rev-vdW-DF2 predicts that the band of the antisymmetric C-H stretch of CH3 bonded to N (the lower in wavenumber of 2 such; 2 modes per cell) at the reacting site after the step O-H* + SiMe2(NMe2)2 → O-SiMe(NMe2)2* + CH4 on hydroxylated (101) face of α-cristobalite SiO₂ with 4.9 OH nm⁻² present as single silanols (1.6 nm² cell) (remark: not checked against measurements; the product may have lower forms) has an out-of-plane IR intensity per cell of 5.0 km/mol. r2SCAN+rVV10 gives the etch step *Ru + *Cl → RuCl(g) (the Ru is an adatom, and takes Cl from the terrace) on Ru(0001) with 1.0 Cl per nm² on its terrace (1.01 nm² cell) (remark: not checked against measurements; a structure isn't fully relaxed) a reaction energy with the adsorbed products as the final state of 0.37 eV. r2SCAN on rescaled RPBE geometries gives the F interstitial in cobalt [Fm-3m] (ferromagnetic, under 1 bar of F2, if no compound forms) (remark: not checked against measurements; this functional tends to overestimate metals' moments) a log₁₀ solubility of F (F/host atomic ratio) at 100 °C of -15.7, a log₁₀ solubility of F (F/host atomic ratio) at 400 °C of -10.6 and a log₁₀ solubility of F (F/host atomic ratio) at 800 °C of -8.2. RPBE//r2SCAN+rVV10 predicts that the reaction GeH3* → GeH* + H2(g) (elimination from an adsorbed fragment; the group's H leaves with one of its own H atoms) at two bonded surface atoms (Si-GeH3 and Si-H) on otherwise hydrogen-terminated Si(110) surface (1.25 nm² cell) (remark: not checked against measurements; the surface rearranged as it relaxed) has a ΔE_rxn (separated products) of 1.03 eV, a ΔE(ads. products), pre-desorption reaction energy of 1.06 eV and an E_des (product) of -0.03 eV. LDA gives polar o-ZrO₂ with 3.12% of the cations replaced by Si (stress-free, one quasi-random Zr31SiO64 cell) (remark: not checked against measurements) a lattice constant a of 5.220 Å, a b-axis length of 5.001 Å and a lattice constant c of 5.019 Å. r²SCAN predicts that the recoil ejection of S from the surface of monolayer of MoS2, with one top S in 16 missing (kick along the outward normal to the S atom, which has 3 S-Mo bonds to the surface and is outermost, 1.40 nm² cell at 0 K) (remark: not checked against measurements) has a ΔE for removal of neutral S to infinity (all atoms frozen) of 6.09 eV. rev-vdW-DF2 predicts that an ordered monolayer of the thiol C10H5F17S (R-SH → RS* + ½ H2, R = 1H,1H,2H,2H-perfluorodecyl) on pristine (100) face of TiN (3.2 molecules per nm², 2 per cell) (remark: this kind of calculation missed its lab check; such tilts were far too large) has an average chain tilt angle with respect to the surface normal of 37 deg. HSE06-D3(BJ)//r2SCAN+rVV10 gives the etch step *Al + *OH + HBr(g) → *Al-Br + H2O(g) (HBr turning OH into H2O) on AlN(0001) with 75% of the top-layer Al atoms terminated by OH and 25% by H₂O (1.00 nm² cell) (remark: not checked against measurements; other bonds change too; the polar slab has an unscreened field; the surface is metastable, as it has a lower form) an overall reaction energy (isolated reactants to isolated products) of -0.47 eV, a reaction energy before product desorption (relative to isolated reactants) of -0.68 eV and an energy required to desorb the volatile reaction product of 0.21 eV.